DFT results

Within r2SCAN and HSE06, monoclinic RuAg₂F₆ (C2/m, No. 12) (remark: has imaginary modes) is found to have a high-frequency dielectric constant of 3.03, a lattice contribution to the permittivity ε_latt of 3.33, an optical index n of 1.74, a Δn of 0.022, a sub-gap reflectivity R of 0.073 and an αe of 12.8 Å³ per formula unit.

orthorhombic SnGa₄O₇ (Pmn2₁, No. 31) (at 600 K) was studied in r2SCAN, where its a-axis lattice thermal conductivity of a single 100 nm grain equals 1.4 W/m·K, its lattice thermal conductivity along the b axis within a single 100 nm grain equals 1.6 W/m·K and its intragranular κ_lat along the c axis (grain size 100 nm) equals 1.6 W/m·K.